Calculated properties

LC-ωPBE-D3(BJ)/SMD//B3LYP-D4 predicts that the aqueous-phase hydrolysis of the Al-N linkage by water in the AlF2(H2O)-NHAl(OH)2(H2O) cluster representing AlN (neat H₂O, hydrolytic route, 3 added explicit H₂O) (remark: this method missed its lab check; the metal has fewer neighbors than in many solids, so may react far more easily than its film; the metal may hold too few waters; ωB97M-V's barriers on metals are below measured ones; forms with a further bridge, which can be much lower, were left out) has an activation free energy at 25 °C (largest rise from the reactants or any earlier minimum) of 62.1 kJ/mol and a base-10 logarithm of the per-bond Eyring rate (s⁻¹) in neat water at 25 °C of 1.9.
PW6B95-D3(BJ)//ωB97X-D3(BJ) gives the exchange reaction MoF5(g) + SiH2Cl2(g) → MoHF4(g) + SiHCl2F(g) (remark: not checked against measurements) an enthalpy change from reactants to products at 298 K of -54.0 kJ/mol.
DD-r2SCAN gives a substitutional Ti impurity at the Ga site next to a vacancy on the O sublattice in beta-gallia (with the Ga site 6-coordinated by O (⟨d⟩ = 2.00 Å) and the O site 3-coordinated by Ga (⟨d⟩ = 1.87 Å), net spin moment 1 μ_B at q = +2, 0 μ_B at q = +1, q = +2 metastable) (remark: one charge is never the lowest (negative U); the pair isn't bound at some charges; the host also self-traps holes; such barriers missed their lab check, and real ones can be far lower) a classical barrier for hole capture at charge state +1 (configuration-coordinate diagram) of 0.28 eV and a Marcus barrier for hole capture in charge state +1 of 0.18 eV.
HSE06 predicts that a substitutional Sc impurity at the Al site in alpha-aluminium oxide [R-3c] (most stable configuration of each charge state) (remark: not checked against measurements) has a (0/-) level relative to the valence band maximum of 7.67 eV, a pressure coefficient of the (0/-1) transition level relative to the valence band maximum of 18 meV/GPa and a pressure dependence of the (0/-1) level depth below E_C, d(E_C − E_T)/dP of 33 meV/GPa.
r2SCAN+rVV10 predicts that C diffusion along the coincidence interface of Ru(0001) with two sheets of graphene (13:16 interface supercell, layers twisted by 13.9°, graphene lattice strained -1% and -1%) (remark: the same calculation in r2SCAN missed its lab check; an idealized interface) has an activation energy for migration of interstitial C along [2-1-10] of 1.10 eV and an activation energy for migration of interstitial C along [01-10] of 1.10 eV.
harmonic transition-state theory on optB88-vdW//rev-vdW-DF2 predicts that the reaction Ru(chd)(CO)3* → Ru(CO)3* + chd* on Ru(10-15) precovered with 5.9 O per nm² (1.69 nm² cell, chd: 1,3-cyclohexadiene) (remark: the same calculation in rev-vdW-DF2 missed its lab check on clean surfaces' barriers; the barrier may be far too high, as the path may not begin at the reactant's lowest pose; the layer rearranges into a higher form than its reference, and a lower one may exist; the search may have missed a lower arrangement of the layer; DFT didn't follow the whole path; may be too fast, as any rise to the separated fragments isn't counted) has a log10 of the reactive sticking probability at 300 °C, assuming no blocking by the layer of 0.0.
HSE06 on r2SCAN geometries gives a Ga atom (bonded to 4 O at 1.85 to 1.88 Å) (the higher in coupling of 2 such) in amorphous oxide of In and Ga in the atomic ratio 1:5 (non-defective cell, melt-quench realization 5) (remark: such values missed their lab check; a learned potential made the glass) a ⁷¹Ga QCC (C_Q) of 13.0 MHz.
r²SCAN gives an In atom (bonded to 5 O; 3.65 Å from the defect) at an O vacancy with one H 3.8 Å away (charge -1; as H on metal; the missing O was bonded to 3 In and 1 Zn; the metals nearest to the vacant site are Zn at 1.8 Å, In at 1.8 Å, In at 2.2 Å, Zn at 2.9 Å and In at 3.2 Å) in amorphous oxide of In and Zn in the atomic ratio 2:1 (remark: such values missed their lab check, which had only other elements; a learned potential made the glass; it may ionize in a larger cell; metals trap two of the electrons, and in HSE06 such forms are almost never as stable as charge +1) a C_Q(¹¹⁵In) of 204 MHz and an asymmetry parameter of the nuclear quadrupole interaction of 0.86.
r2SCAN+rVV10 gives the reaction Mg-O-H* + ZrCl4 → Mg-O-ZrCl3* + HCl (next cycle's ligand exchange; following O-H* + MgCp2 → O-Mg(C5H5)* + CpH and then O-Mg(C5H5)* + H2O → O-Mg(OH)* + CpH; the grafted Mg is bonded to two O and one OH of the surface) on α-cristobalite SiO2(101) with 4.9 single silanols per nm² (1.63 nm² cell) (remark: the reference surface relaxed to a lower form; the starting fragment isn't quite the equation's; the surface rearranged as it relaxed) a highest occupied level of the slab relative to the vacuum level before the reaction of -7.02 eV, an E_LUMO of the slab vs. vacuum (before the step) of -1.29 eV, a slab HOMO energy vs. vacuum after reaction (any gas-phase product removed) of -7.53 eV and a slab ε_LUMO referenced to the vacuum level (after the step, any evolved gas removed) of -2.76 eV.
collision-limit rate theory on PW6B95-D3(BJ)//ωB97X-D3(BJ) gives the gas-phase reaction Ru(CH3O)F4 + CH3OH → Ru(CH3O)2F3 + HF (remark: the same calculation in ωB97M-V missed its lab check on rates; no saddle was found, and the real rate may be far lower; a ground state's spin is unsure; needs a change of spin, so may be far slower) a log10 of an upper bound on the rate constant in cm³ molecule⁻¹ s⁻¹ (100 °C, quartet path, high-pressure limit) of -9.4, a log10 of an upper bound on the rate constant in cm³ molecule⁻¹ s⁻¹ (200 °C, quartet path, high-pressure limit) of -9.4, a log10 of an upper bound on the rate constant in cm³ molecule⁻¹ s⁻¹ (300 °C, quartet path, high-pressure limit) of -9.4 and a log10 of an upper bound on the rate constant in cm³ molecule⁻¹ s⁻¹ (400 °C, quartet path, high-pressure limit) of -9.5.
PBEsol ΔSCF on r2SCAN+rVV10 geometries predicts that a C atom (bonded to 2 H, N and C; one of 3 alike) of intact adsorbed NEt3 on clean Co(0001) surface (adsorbed at a surface density of 1.19 × 10¹⁴ per cm²) (remark: not checked against measurements; the hole is probably overscreened in this small cell) has a core-level C 1s binding-energy shift (relative to C bonded to 2 H, N and C in gaseous NEt3, after adding the adsorbate-free surface's work function) of -0.16 eV.
RPBE//r2SCAN+rVV10 predicts that the reaction Ba(OCH3)* + F* → Ba vacancy + BaF(OCH3)(g) at a top Ba atom (originally bonded to 7 F) on BaF2 surface with (111) orientation (1.48 nm² surface cell) (remark: not checked against measurements) has an energy to desorb the etch product of 4.04 eV.
binary-encounter-Bethe (BEB) theory on G0W0 levels//ωB97X-D3(BJ) predicts that gaseous BHI (name: hydridoiodoboron) (remark: not checked against measurements) has a total EI cross section (10 eV) of 0.191 Å², a total EI cross section (12 eV) of 0.824 Å², a total EI cross section (15 eV) of 2.26 Å², a total EI cross section (20 eV) of 4.29 Å², a total EI cross section (30 eV) of 6.67 Å² and a total EI cross section (50 eV) of 7.97 Å².
B3LYP-D4/C-PCM gives the reaction of the silicon oxynitride model cluster Si(OH)3-OSi(NH2)3 with aqueous F⁻ to break the Si–O bond (3 additional explicit H₂O, etchant at 1 mol L⁻¹, associative reaction path) (remark: this method missed its lab check) a Gibbs free energy increase at 25 °C between the two points that define the ωB97M-V barrier of 64.7 kJ/mol.
HSE06 on r2SCAN+rVV10 geometries predicts that the polar Pca2₁ phase of ZrO2 with 6.25 cat.% Ca and compensating vacancies on 3.12% of O sites ((001) thin film, 0% epitaxial strain, one Zr30Ca2O62 SQS supercell, lowest unconstrained path found for ferroelectric switching of 32 f.u.) (remark: the polar phase is strongly distorted) has a calculated band-gap energy (at the transition state) of 4.88 eV.
r2SCAN+rVV10//rev-vdW-DF2 gives NiCl on the Al/Ni-terminated (110) surface of NiAl at an initial Cl coverage of 7.5 atoms nm⁻² (surface cell area 0.94 nm²) (remark: the same calculation in rev-vdW-DF2 missed its lab check on clean surfaces) a formation energy referenced to solid Ni and gas-phase HCl and H2 of -0.05 eV and a ΔΔE_ads vs. clean surface (positive = weaker binding) of 0.34 eV.